Relaxed structures from a DFT study of a neutral Al atom on C's site in clean diamond(001)-2×1

They can include metastable forms and reference structures, such as a clean host or a free molecule. Learned potentials proposed many of the starting structures, and made any amorphous part.

A slab (AlC223H16, net moment 1 μB), relaxed in r2SCAN+rVV10 with the first 48 atoms held:
240
Lattice="10.0618 0 0 0 10.0618 0 0 0 25" pbc="T T F"
H 1.184 0 6
H 3.847 0 6
H 6.215 0 6
H 8.878 0 6
H 1.184 2.515 6
H 3.847 2.515 6
H 6.215 2.515 6
H 8.878 2.515 6
H 1.184 5.031 6
H 3.847 5.031 6
H 6.215 5.031 6
H 8.878 5.031 6
H 1.184 7.546 6
H 3.847 7.546 6
H 6.215 7.546 6
H 8.878 7.546 6
C 0.8 0 7.01
C 4.231 0 7.01
C 5.831 0 7.01
C 9.262 0 7.01
C 0.8 2.515 7.01
C 4.231 2.515 7.01
C 5.831 2.515 7.01
C 9.262 2.515 7.01
C 0.8 5.031 7.01
C 4.231 5.031 7.01
C 5.831 5.031 7.01
C 9.262 5.031 7.01
C 0.8 7.546 7.01
C 4.231 7.546 7.01
C 5.831 7.546 7.01
C 9.262 7.546 7.01
C 1.258 1.258 7.785
C 3.773 1.258 7.785
C 6.289 1.258 7.785
C 8.804 1.258 7.785
C 1.258 3.773 7.785
C 3.773 3.773 7.785
C 6.289 3.773 7.785
C 8.804 3.773 7.785
C 1.258 6.289 7.785
C 3.773 6.289 7.785
C 6.289 6.289 7.785
C 8.804 6.289 7.785
C 1.258 8.804 7.785
C 3.773 8.804 7.785
C 6.289 8.804 7.785
C 8.804 8.804 7.785
C 2.516 1.258 8.624
C 7.546 1.258 8.624
C 2.516 3.773 8.624
C 7.546 3.773 8.624
C 2.516 6.289 8.624
C 7.546 6.288 8.624
C 2.516 8.804 8.624
C 7.546 8.804 8.624
C 0 1.258 8.781
C 5.031 1.258 8.781
C 0 3.773 8.781
C 5.031 3.773 8.781
C 0 6.289 8.781
C 5.031 6.288 8.781
C 0 8.804 8.781
C 5.031 8.804 8.781
C 2.516 0 9.546
C 7.546 0 9.546
C 2.516 2.516 9.547
C 7.546 2.516 9.547
C 2.516 5.031 9.547
C 7.546 5.031 9.547
C 2.516 7.546 9.546
C 7.546 7.546 9.546
C 0 0 9.633
C 5.031 0 9.633
C 0 2.516 9.633
C 5.031 2.516 9.633
C 0 5.031 9.633
C 5.031 5.031 9.633
C 0 7.546 9.633
C 5.031 7.546 9.633
C 1.27 0 10.48
C 3.763 0 10.481
C 6.299 0 10.481
C 8.792 0 10.48
C 1.27 2.516 10.48
C 3.763 2.516 10.481
C 6.299 2.516 10.481
C 8.792 2.516 10.48
C 1.27 5.031 10.48
C 3.763 5.031 10.481
C 6.299 5.031 10.481
C 8.792 5.031 10.48
C 1.27 7.546 10.48
C 3.763 7.546 10.481
C 6.299 7.546 10.481
C 8.792 7.546 10.48
C 1.271 1.258 11.369
C 3.762 1.259 11.371
C 6.3 1.259 11.371
C 8.791 1.259 11.369
C 1.271 3.773 11.37
C 3.762 3.773 11.372
C 6.3 3.773 11.371
C 8.791 3.773 11.37
C 1.271 6.288 11.369
C 3.762 6.288 11.371
C 6.3 6.288 11.371
C 8.791 6.288 11.369
C 1.271 8.804 11.369
C 3.762 8.804 11.37
C 6.3 8.804 11.37
C 8.79 8.804 11.368
C 0 1.258 12.256
C 2.518 1.259 12.261
C 5.031 1.259 12.262
C 7.544 1.259 12.261
C 0 3.773 12.257
C 2.518 3.773 12.262
C 5.031 3.773 12.263
C 7.545 3.773 12.261
C 0 6.288 12.256
C 2.518 6.287 12.261
C 5.031 6.287 12.262
C 7.544 6.287 12.261
C 2.519 8.804 12.26
C 5.031 8.804 12.261
C 7.543 8.804 12.26
C 10.061 8.804 12.253
C 2.518 0.002 13.142
C 7.544 0.002 13.143
C 2.519 2.516 13.146
C 7.544 2.517 13.145
C 2.519 5.03 13.146
C 7.544 5.03 13.145
C 2.518 7.545 13.142
C 7.544 7.544 13.143
C 10.061 7.548 13.147
C 10.061 10.06 13.147
C 5.031 0.002 13.157
C 0.001 2.516 13.151
C 5.031 2.517 13.161
C 0.001 5.031 13.151
C 5.031 5.03 13.161
C 5.031 7.545 13.157
C 3.757 0.003 14.042
C 6.306 0.004 14.042
C 8.784 -0.001 14.032
C 1.279 2.515 14.036
C 3.756 2.518 14.049
C 6.306 2.518 14.048
C 8.785 2.515 14.034
C 1.279 5.032 14.036
C 3.756 5.029 14.049
C 6.306 5.028 14.048
C 8.785 5.031 14.034
C 1.275 7.549 14.029
C 3.757 7.543 14.042
C 6.306 7.543 14.042
C 8.784 7.547 14.032
C 1.275 10.06 14.029
C 1.275 1.25 14.915
C 3.756 1.263 14.94
C 6.307 1.265 14.939
C 8.784 1.254 14.919
C 1.282 3.773 14.926
C 3.755 3.773 14.946
C 6.306 3.773 14.944
C 8.785 3.773 14.92
C 1.275 6.297 14.915
C 3.756 6.283 14.94
C 6.307 6.282 14.939
C 8.784 6.292 14.919
C 1.277 8.804 14.918
C 3.753 8.804 14.923
C 6.31 8.804 14.924
C 8.783 8.804 14.92
C -0.001 1.255 15.737
C 0.001 3.773 15.738
C -0.001 6.292 15.737
C -0.001 8.804 15.738
C 5.031 8.804 15.736
C 5.034 1.273 15.779
C 5.029 3.773 15.787
C 5.034 6.273 15.779
C 2.502 1.246 15.88
C 7.553 1.255 15.889
C 2.519 3.773 15.903
C 7.553 3.773 15.891
C 2.502 6.3 15.88
C 7.553 6.291 15.889
C 2.513 8.804 15.888
C 7.549 8.804 15.891
C 0.002 2.514 16.572
C 0.002 5.033 16.572
C 0 7.548 16.575
C 5.041 7.553 16.579
C 0 10.06 16.575
C 5.041 10.056 16.579
C 5.029 2.56 16.661
C 5.029 4.986 16.661
C 2.501 2.482 16.822
C 7.562 2.503 16.819
C 7.562 5.043 16.819
C 2.501 5.065 16.822
C 7.55 7.548 16.832
C 2.514 7.555 16.829
C 2.514 10.053 16.829
C 7.55 10.06 16.832
C 3.793 2.41 17.64
C 1.164 2.508 17.62
C 8.897 2.513 17.626
C 1.164 5.039 17.62
C 8.898 5.033 17.626
C 3.793 5.136 17.64
C 1.169 7.55 17.634
C 8.893 7.547 17.635
C 3.866 7.577 17.634
C 6.207 7.552 17.632
C 3.866 10.031 17.634
C 1.169 10.058 17.634
C 6.207 10.056 17.632
C 8.893 10.061 17.635
C 6.251 2.531 17.673
C 6.251 5.015 17.673
C 4.341 1.212 18.274
C 5.746 1.246 18.331
C 0.7 1.256 18.317
C 9.366 1.257 18.314
C 0.716 3.773 18.318
C 9.368 3.773 18.304
C 0.7 6.291 18.317
C 4.341 6.335 18.274
C 5.746 6.3 18.331
C 9.366 6.289 18.314
C 0.699 8.804 18.32
C 4.337 8.804 18.323
C 5.747 8.804 18.326
C 9.363 8.804 18.32
C 6.138 3.773 18.511
Al 4.249 3.773 18.883

A slab (AlC223H16, net moment 1 μB), relaxed in r2SCAN+rVV10 with the first 48 atoms held:
240
Lattice="10.0618 0 0 0 10.0618 0 0 0 25" pbc="T T F"
H 1.184 0 6
H 3.847 0 6
H 6.215 0 6
H 8.878 0 6
H 1.184 2.515 6
H 3.847 2.515 6
H 6.215 2.515 6
H 8.878 2.515 6
H 1.184 5.031 6
H 3.847 5.031 6
H 6.215 5.031 6
H 8.878 5.031 6
H 1.184 7.546 6
H 3.847 7.546 6
H 6.215 7.546 6
H 8.878 7.546 6
C 0.8 0 7.01
C 4.231 0 7.01
C 5.831 0 7.01
C 9.262 0 7.01
C 0.8 2.515 7.01
C 4.231 2.515 7.01
C 5.831 2.515 7.01
C 9.262 2.515 7.01
C 0.8 5.031 7.01
C 4.231 5.031 7.01
C 5.831 5.031 7.01
C 9.262 5.031 7.01
C 0.8 7.546 7.01
C 4.231 7.546 7.01
C 5.831 7.546 7.01
C 9.262 7.546 7.01
C 1.258 1.258 7.785
C 3.773 1.258 7.785
C 6.289 1.258 7.785
C 8.804 1.258 7.785
C 1.258 3.773 7.785
C 3.773 3.773 7.785
C 6.289 3.773 7.785
C 8.804 3.773 7.785
C 1.258 6.289 7.785
C 3.773 6.289 7.785
C 6.289 6.289 7.785
C 8.804 6.289 7.785
C 1.258 8.804 7.785
C 3.773 8.804 7.785
C 6.289 8.804 7.785
C 8.804 8.804 7.785
C 2.516 1.258 8.624
C 7.546 1.258 8.623
C 2.516 3.773 8.624
C 7.546 3.773 8.623
C 2.516 6.289 8.624
C 7.546 6.289 8.623
C 2.516 8.804 8.624
C 7.546 8.804 8.623
C 0 1.258 8.781
C 5.031 1.258 8.781
C 0 3.773 8.781
C 5.031 3.773 8.781
C 0.001 6.289 8.781
C 5.03 6.289 8.781
C 0.001 8.804 8.781
C 5.03 8.804 8.781
C 2.516 0 9.547
C 7.546 0 9.546
C 2.516 2.515 9.547
C 7.546 2.515 9.546
C 2.516 5.031 9.547
C 7.546 5.031 9.546
C 2.516 7.546 9.547
C 7.546 7.546 9.546
C 0.001 0 9.633
C 5.03 0 9.633
C 0 2.515 9.633
C 5.03 2.515 9.633
C 0.001 5.031 9.633
C 5.03 5.031 9.633
C 0.001 7.546 9.633
C 5.03 7.546 9.633
C 1.27 0 10.481
C 3.762 0 10.482
C 6.298 0 10.481
C 8.793 0 10.48
C 1.27 2.515 10.481
C 3.762 2.515 10.482
C 6.298 2.515 10.481
C 8.793 2.515 10.48
C 1.27 5.031 10.481
C 3.762 5.03 10.482
C 6.298 5.031 10.481
C 8.793 5.031 10.48
C 1.27 7.546 10.481
C 3.762 7.546 10.482
C 6.298 7.546 10.48
C 8.793 7.546 10.479
C 1.271 1.258 11.37
C 3.761 1.258 11.372
C 6.299 1.258 11.37
C 8.791 1.258 11.368
C 1.271 3.773 11.37
C 3.761 3.773 11.372
C 6.299 3.773 11.37
C 8.791 3.773 11.368
C 1.272 6.288 11.37
C 3.761 6.288 11.371
C 6.3 6.288 11.369
C 8.792 6.289 11.368
C 1.272 8.805 11.37
C 3.761 8.805 11.371
C 6.3 8.804 11.369
C 8.792 8.804 11.368
C 0 1.258 12.257
C 2.517 1.259 12.263
C 5.03 1.259 12.263
C 7.545 1.258 12.258
C 0 3.773 12.257
C 2.517 3.772 12.263
C 5.03 3.772 12.263
C 7.545 3.773 12.258
C 0.001 6.289 12.256
C 2.518 6.288 12.263
C 5.03 6.288 12.261
C 7.546 6.289 12.257
C 0.001 8.804 12.256
C 2.518 8.805 12.263
C 5.03 8.805 12.261
C 7.545 8.804 12.257
C 2.517 0.003 13.147
C 7.545 0 13.138
C 2.517 2.515 13.148
C 7.543 2.515 13.141
C 2.517 5.028 13.147
C 7.545 5.031 13.138
C 2.519 7.547 13.145
C 7.548 7.547 13.138
C 5.029 0.002 13.159
C -0.001 2.515 13.152
C 5.028 2.515 13.162
C 0 5.032 13.15
C 5.03 5.029 13.159
C 0.004 7.547 13.152
C 5.031 7.546 13.156
C 0 10.06 13.15
C 6.308 0.001 14.038
C 1.277 2.515 14.039
C 6.306 2.515 14.044
C 8.781 2.515 14.032
C 1.275 5.032 14.036
C 6.308 5.03 14.038
C 8.782 5.032 14.03
C 1.283 7.547 14.041
C 3.755 7.546 14.043
C 6.311 7.547 14.034
C 8.789 7.547 14.031
C 1.275 10.06 14.037
C 8.782 10.061 14.031
C 3.754 0.006 14.051
C 3.753 2.515 14.053
C 3.754 5.025 14.05
C 1.273 1.25 14.922
C 6.308 1.257 14.932
C 8.776 1.255 14.917
C 1.273 3.78 14.921
C 6.309 3.774 14.932
C 8.776 3.775 14.916
C 1.284 6.288 14.929
C 3.756 6.285 14.932
C 6.314 6.288 14.921
C 8.788 6.29 14.917
C 1.284 8.805 14.93
C 3.757 8.807 14.932
C 6.314 8.805 14.921
C 8.788 8.803 14.918
C 3.75 1.267 14.951
C 3.75 3.764 14.951
C 10.047 1.254 15.734
C 10.047 3.776 15.732
C 0.004 6.289 15.741
C 5.038 6.284 15.743
C 0.004 8.804 15.743
C 5.038 8.808 15.744
C 5.029 1.267 15.781
C 5.029 3.765 15.781
C 2.501 1.261 15.907
C 7.544 1.257 15.894
C 2.502 3.769 15.907
C 7.544 3.773 15.894
C 2.524 6.286 15.907
C 7.558 6.291 15.879
C 2.524 8.806 15.908
C 7.558 8.802 15.88
C 0.002 0 16.577
C 5.04 0.002 16.596
C 5.127 2.517 16.597
C 10.014 2.516 16.558
C 0.003 5.031 16.573
C 5.04 5.029 16.595
C 0.006 7.546 16.582
C 5.046 7.546 16.566
C 2.407 2.515 16.795
C 7.555 5.037 16.815
C 2.527 7.546 16.847
C 7.561 7.546 16.818
C 7.554 10.056 16.817
C 2.529 0.002 16.858
C 7.541 2.515 16.856
C 2.528 5.028 16.857
C 1.171 0 17.645
C 1.08 2.515 17.562
C 8.865 2.515 17.638
C 1.168 5.03 17.64
C 6.226 5.036 17.607
C 8.891 5.035 17.629
C 1.176 7.546 17.647
C 3.886 7.546 17.64
C 6.227 7.546 17.609
C 8.897 7.546 17.633
C 6.226 10.058 17.608
C 8.889 10.058 17.634
C 6.207 2.516 17.716
C 3.914 5.072 17.666
C 3.915 10.019 17.666
C 0.689 1.264 18.324
C 9.354 1.256 18.302
C 0.688 3.768 18.322
C 9.357 3.775 18.298
C 0.698 6.286 18.326
C 4.375 6.321 18.312
C 5.773 6.302 18.302
C 9.364 6.289 18.321
C 0.7 8.805 18.327
C 4.377 8.771 18.311
C 5.772 8.79 18.301
C 9.362 8.803 18.322
C 5.772 1.212 18.363
C 5.776 3.82 18.364
Al 3.31 2.513 18.516
C 4.416 1.051 18.594
C 4.416 3.976 18.589

A slab (AlC223H16, net moment 1 μB), relaxed in r2SCAN+rVV10 with the first 48 atoms held:
240
Lattice="10.0618 0 0 0 10.0618 0 0 0 25" pbc="T T F"
H 1.184 0 6
H 3.847 0 6
H 6.215 0 6
H 8.878 0 6
H 1.184 2.515 6
H 3.847 2.515 6
H 6.215 2.515 6
H 8.878 2.515 6
H 1.184 5.031 6
H 3.847 5.031 6
H 6.215 5.031 6
H 8.878 5.031 6
H 1.184 7.546 6
H 3.847 7.546 6
H 6.215 7.546 6
H 8.878 7.546 6
C 0.8 0 7.01
C 4.231 0 7.01
C 5.831 0 7.01
C 9.262 0 7.01
C 0.8 2.515 7.01
C 4.231 2.515 7.01
C 5.831 2.515 7.01
C 9.262 2.515 7.01
C 0.8 5.031 7.01
C 4.231 5.031 7.01
C 5.831 5.031 7.01
C 9.262 5.031 7.01
C 0.8 7.546 7.01
C 4.231 7.546 7.01
C 5.831 7.546 7.01
C 9.262 7.546 7.01
C 1.258 1.258 7.785
C 3.773 1.258 7.785
C 6.289 1.258 7.785
C 8.804 1.258 7.785
C 1.258 3.773 7.785
C 3.773 3.773 7.785
C 6.289 3.773 7.785
C 8.804 3.773 7.785
C 1.258 6.289 7.785
C 3.773 6.289 7.785
C 6.289 6.289 7.785
C 8.804 6.289 7.785
C 1.258 8.804 7.785
C 3.773 8.804 7.785
C 6.289 8.804 7.785
C 8.804 8.804 7.785
C 2.515 1.258 8.624
C 7.546 1.258 8.624
C 2.515 3.773 8.624
C 7.546 3.773 8.624
C 2.515 6.289 8.623
C 7.546 6.289 8.623
C 2.515 8.804 8.623
C 7.546 8.804 8.623
C 0 1.258 8.782
C 5.031 1.258 8.782
C 0 3.773 8.782
C 5.031 3.773 8.782
C 0 6.289 8.781
C 5.031 6.289 8.781
C 0 8.804 8.781
C 5.031 8.804 8.781
C 2.515 0 9.547
C 7.546 0 9.547
C 2.515 2.515 9.547
C 7.546 2.515 9.547
C 2.515 5.031 9.547
C 7.546 5.031 9.547
C 2.515 7.546 9.546
C 7.546 7.546 9.545
C 0 0 9.633
C 5.031 0 9.633
C 0 2.515 9.633
C 5.031 2.515 9.633
C 0 5.031 9.633
C 5.031 5.031 9.633
C 0 7.546 9.633
C 5.031 7.546 9.633
C 1.269 0 10.481
C 3.762 0 10.481
C 6.3 0 10.481
C 8.793 0 10.481
C 1.269 2.515 10.481
C 3.762 2.515 10.481
C 6.3 2.515 10.481
C 8.793 2.515 10.481
C 1.269 5.031 10.481
C 3.762 5.031 10.481
C 6.3 5.031 10.481
C 8.793 5.031 10.481
C 1.269 7.546 10.48
C 3.762 7.546 10.48
C 6.301 7.546 10.479
C 8.792 7.546 10.479
C 1.27 1.258 11.37
C 3.76 1.258 11.37
C 6.301 1.258 11.371
C 8.791 1.258 11.371
C 1.27 3.773 11.37
C 3.76 3.773 11.37
C 6.301 3.773 11.371
C 8.791 3.773 11.371
C 1.271 6.29 11.37
C 3.76 6.29 11.37
C 6.302 6.29 11.369
C 8.791 6.29 11.369
C 1.271 8.803 11.37
C 3.76 8.803 11.37
C 6.302 8.803 11.369
C 8.791 8.803 11.369
C 0 1.257 12.258
C 2.515 1.257 12.261
C 5.03 1.257 12.258
C 7.546 1.259 12.263
C 0 3.774 12.258
C 2.515 3.774 12.261
C 5.03 3.774 12.258
C 7.546 3.772 12.263
C 0 6.291 12.256
C 2.515 6.29 12.262
C 5.031 6.291 12.256
C 7.546 6.288 12.261
C 0 8.802 12.256
C 2.515 8.803 12.262
C 5.031 8.802 12.256
C 7.546 8.805 12.261
C 2.515 -0.001 13.146
C 7.546 0.003 13.146
C 2.515 2.515 13.148
C 7.546 2.515 13.149
C 2.515 5.032 13.145
C 5.033 5.036 13.149
C 7.546 5.028 13.146
C 10.059 5.036 13.149
C 7.546 7.546 13.142
C 5.033 10.056 13.149
C 10.059 10.056 13.149
C 0.001 2.515 13.156
C 5.03 2.515 13.156
C 0.003 7.546 13.155
C 2.515 7.546 13.152
C 5.028 7.546 13.155
C 6.303 0.001 14.039
C 8.79 0.001 14.039
C 1.275 2.515 14.039
C 3.756 2.515 14.039
C 6.303 2.516 14.043
C 8.79 2.515 14.043
C 1.265 5.04 14.03
C 3.766 5.04 14.03
C 6.303 5.03 14.039
C 8.79 5.03 14.039
C 6.301 7.546 14.034
C 8.791 7.546 14.034
C 1.265 10.053 14.03
C 3.766 10.053 14.03
C 1.281 7.546 14.052
C 3.75 7.546 14.052
C 1.27 1.244 14.925
C 3.761 1.243 14.925
C 6.302 1.261 14.934
C 8.791 1.261 14.934
C 1.27 3.788 14.925
C 3.76 3.787 14.925
C 6.302 3.77 14.934
C 8.791 3.77 14.934
C 1.277 6.285 14.944
C 3.754 6.285 14.944
C 6.304 6.29 14.921
C 8.789 6.29 14.921
C 1.277 8.808 14.944
C 3.754 8.808 14.944
C 6.304 8.803 14.921
C 8.789 8.802 14.921
C 2.516 1.155 15.784
C 0.003 1.264 15.784
C 5.028 1.264 15.785
C 0.003 3.767 15.785
C 5.028 3.767 15.784
C 2.515 3.875 15.783
C 0.001 6.285 15.758
C 5.03 6.285 15.758
C 0.001 8.808 15.758
C 5.03 8.808 15.758
C 7.546 1.253 15.878
C 7.546 3.778 15.878
C 2.515 6.289 15.93
C 7.546 6.297 15.866
C 2.516 8.804 15.93
C 7.546 8.796 15.866
C 5.046 0.006 16.606
C 10.047 0.006 16.607
C 5.046 5.024 16.607
C 10.046 5.025 16.606
C 5.035 7.547 16.591
C 10.057 7.546 16.591
C 5.065 2.516 16.672
C 10.028 2.515 16.672
C 7.546 2.515 16.809
C 7.546 5.059 16.791
C 7.546 7.546 16.808
C 7.547 10.033 16.791
C 2.516 0.029 16.906
C 2.515 5.002 16.906
C 2.515 7.546 16.882
Al 2.515 2.516 17.127
C 6.253 5.054 17.611
C 8.839 5.055 17.611
C 6.221 7.546 17.622
C 8.872 7.546 17.622
C 6.254 10.038 17.611
C 8.84 10.039 17.611
C 1.104 0.02 17.71
C 3.927 0.02 17.71
C 6.291 2.515 17.651
C 8.802 2.516 17.651
C 1.104 5.01 17.71
C 3.927 5.011 17.71
C 1.147 7.546 17.67
C 3.884 7.547 17.67
C 0.951 2.515 17.971
C 4.081 2.516 17.969
C 0.652 6.291 18.35
C 4.379 6.292 18.349
C 5.779 6.298 18.317
C 9.313 6.298 18.317
C 0.652 8.801 18.349
C 4.379 8.801 18.349
C 5.779 8.794 18.317
C 9.314 8.794 18.317
C 5.911 1.216 18.359
C 9.182 1.217 18.36
C 5.911 3.814 18.36
C 9.182 3.815 18.359
C 0.496 1.228 18.477
C 4.535 1.229 18.475
C 0.496 3.802 18.476
C 4.535 3.802 18.477

A slab (AlC223H16, net moment 1 μB), relaxed in r2SCAN+rVV10 with the first 48 atoms held:
240
Lattice="10.0618 0 0 0 10.0618 0 0 0 25" pbc="T T F"
H 1.184 0 6
H 3.847 0 6
H 6.215 0 6
H 8.878 0 6
H 1.184 2.515 6
H 3.847 2.515 6
H 6.215 2.515 6
H 8.878 2.515 6
H 1.184 5.031 6
H 3.847 5.031 6
H 6.215 5.031 6
H 8.878 5.031 6
H 1.184 7.546 6
H 3.847 7.546 6
H 6.215 7.546 6
H 8.878 7.546 6
C 0.8 0 7.01
C 4.231 0 7.01
C 5.831 0 7.01
C 9.262 0 7.01
C 0.8 2.515 7.01
C 4.231 2.515 7.01
C 5.831 2.515 7.01
C 9.262 2.515 7.01
C 0.8 5.031 7.01
C 4.231 5.031 7.01
C 5.831 5.031 7.01
C 9.262 5.031 7.01
C 0.8 7.546 7.01
C 4.231 7.546 7.01
C 5.831 7.546 7.01
C 9.262 7.546 7.01
C 1.258 1.258 7.785
C 3.773 1.258 7.785
C 6.289 1.258 7.785
C 8.804 1.258 7.785
C 1.258 3.773 7.785
C 3.773 3.773 7.785
C 6.289 3.773 7.785
C 8.804 3.773 7.785
C 1.258 6.289 7.785
C 3.773 6.289 7.785
C 6.289 6.289 7.785
C 8.804 6.289 7.785
C 1.258 8.804 7.785
C 3.773 8.804 7.785
C 6.289 8.804 7.785
C 8.804 8.804 7.785
C 2.515 1.258 8.624
C 7.546 1.258 8.624
C 2.515 3.773 8.624
C 7.546 3.773 8.624
C 2.515 6.289 8.624
C 7.547 6.289 8.624
C 2.515 8.804 8.624
C 7.547 8.804 8.624
C 0 1.258 8.781
C 5.031 1.258 8.782
C 0 3.773 8.781
C 5.031 3.773 8.782
C 0 6.288 8.781
C 5.031 6.289 8.781
C 0 8.804 8.781
C 5.031 8.804 8.781
C 2.515 0 9.547
C 7.547 0 9.547
C 2.515 2.515 9.548
C 7.546 2.515 9.548
C 2.515 5.031 9.547
C 7.547 5.031 9.547
C 2.515 7.546 9.546
C 7.547 7.546 9.546
C 0 0.001 9.633
C 5.031 0 9.633
C 0 2.515 9.633
C 5.031 2.515 9.634
C 0 5.03 9.633
C 5.031 5.031 9.633
C 0 7.546 9.63
C 5.031 7.546 9.632
C 1.268 0 10.481
C 3.762 0 10.481
C 6.3 0 10.481
C 8.794 0 10.481
C 1.268 2.515 10.482
C 3.762 2.515 10.482
C 6.3 2.515 10.482
C 8.794 2.515 10.482
C 1.268 5.031 10.481
C 3.762 5.031 10.481
C 6.3 5.031 10.481
C 8.794 5.031 10.481
C 1.266 7.546 10.478
C 3.762 7.546 10.479
C 6.3 7.546 10.479
C 8.795 7.546 10.478
C 1.27 1.258 11.372
C 3.761 1.258 11.372
C 6.301 1.258 11.372
C 8.792 1.258 11.372
C 1.27 3.772 11.372
C 3.761 3.773 11.372
C 6.301 3.773 11.372
C 8.792 3.772 11.372
C 1.268 6.29 11.368
C 3.76 6.29 11.369
C 6.302 6.29 11.369
C 8.794 6.29 11.368
C 1.268 8.803 11.368
C 3.76 8.803 11.369
C 6.302 8.803 11.369
C 8.794 8.803 11.368
C 0 1.258 12.263
C 2.515 1.257 12.262
C 5.031 1.257 12.262
C 7.547 1.257 12.262
C 0 3.773 12.263
C 2.515 3.774 12.262
C 5.031 3.774 12.262
C 7.547 3.774 12.262
C 0 6.289 12.26
C 2.511 6.291 12.255
C 5.031 6.29 12.258
C 7.551 6.291 12.255
C 0 8.804 12.26
C 2.511 8.801 12.255
C 5.031 8.803 12.258
C 7.551 8.801 12.255
C 2.519 2.515 13.149
C 7.543 2.515 13.149
C 2.51 5.039 13.136
C 7.551 5.039 13.136
C 2.513 7.546 13.141
C 7.548 7.546 13.141
C 2.51 10.054 13.136
C 7.551 10.054 13.136
C 0 0.001 13.16
C 0 2.515 13.161
C 5.031 2.515 13.162
C 0 5.03 13.16
C 5.031 5.034 13.154
C 0 7.546 13.157
C 5.031 7.546 13.155
C 5.031 10.059 13.154
C 1.282 2.515 14.046
C 3.758 2.515 14.048
C 6.304 2.515 14.048
C 8.78 2.515 14.046
C 1.28 5.032 14.042
C 3.738 5.041 14.028
C 6.324 5.041 14.028
C 8.782 5.032 14.042
C 1.278 7.546 14.04
C 3.751 7.546 14.039
C 6.311 7.546 14.039
C 8.784 7.546 14.04
C 1.28 10.061 14.042
C 3.738 10.052 14.028
C 6.324 10.052 14.028
C 8.782 10.061 14.042
C 3.753 1.236 14.922
C 6.309 1.236 14.922
C 1.281 1.259 14.935
C 8.781 1.259 14.936
C 1.281 3.771 14.936
C 3.753 3.795 14.922
C 6.309 3.795 14.922
C 8.781 3.772 14.935
C 1.279 6.29 14.931
C 3.75 6.294 14.929
C 6.312 6.294 14.929
C 8.783 6.29 14.931
C 1.279 8.803 14.931
C 3.75 8.798 14.929
C 6.312 8.798 14.929
C 8.783 8.803 14.931
C 5.031 1.116 15.683
C 0 1.256 15.747
C 0 3.775 15.747
C 5.031 3.914 15.683
C 0 6.29 15.749
C 0 8.803 15.749
C 5.031 6.315 15.758
C 5.031 8.778 15.758
C 2.52 1.252 15.917
C 7.541 1.252 15.918
C 2.52 3.779 15.918
C 7.542 3.779 15.917
C 2.516 6.292 15.9
C 7.546 6.292 15.9
C 2.515 8.801 15.9
C 7.546 8.801 15.9
C 0 2.515 16.579
C 0 5.033 16.585
C 5.031 5.07 16.572
C 0 7.546 16.587
C 5.031 7.546 16.585
C 5.031 10.023 16.572
C 0 10.06 16.585
Al 5.031 2.515 16.806
C 2.517 5.034 16.842
C 7.546 5.034 16.841
C 2.516 7.547 16.846
C 7.546 7.546 16.846
C 2.516 10.059 16.841
C 7.545 10.059 16.842
C 2.473 2.515 16.9
C 7.589 2.516 16.9
C 3.863 0.018 17.632
C 6.197 0.017 17.632
C 1.131 2.515 17.63
C 8.931 2.515 17.63
C 1.171 5.034 17.647
C 3.865 5.014 17.632
C 6.199 5.013 17.632
C 8.892 5.034 17.646
C 1.169 7.546 17.646
C 3.865 7.547 17.647
C 6.197 7.545 17.647
C 8.892 7.546 17.646
C 1.17 10.059 17.646
C 8.891 10.059 17.647
C 3.58 2.515 18.076
C 6.482 2.516 18.076
C 0.694 1.254 18.326
C 9.368 1.254 18.326
C 0.694 3.777 18.326
C 9.368 3.777 18.326
C 0.699 6.29 18.331
C 4.339 6.28 18.33
C 5.724 6.279 18.332
C 9.363 6.29 18.331
C 0.699 8.803 18.331
C 4.338 8.814 18.332
C 5.723 8.813 18.33
C 9.362 8.803 18.331
C 4.26 1.29 18.357
C 5.801 1.287 18.364
C 4.261 3.744 18.364
C 5.802 3.741 18.357
